At the DFT-PBEsol level, tetragonal Y5CSe4 (space group I4/m, no. 87) shows an elastic Debye temperature of 346.6 K.